Within HSE06+D3(BJ), InB7P6As2 (No. 156) (under biaxial strain of +0.8% in the (0001) plane) is found to have a density of states within about 0.4 eV of the Fermi energy of 0.071 states/eV per atom.